Simulation summary

## Ti$_{3}$Pd$_{5}$ in P4/mmm, -0.8% (110) biaxial strain
HSE12s results
volume: 15 Å^3/atom

## Sc$_{3}$AlN$_{4}$ in C2/m, +1.5% (001) biaxial strain
PET-MAD-S 1.6 (machine-learned potential) results
volume: 11 Å^3/atom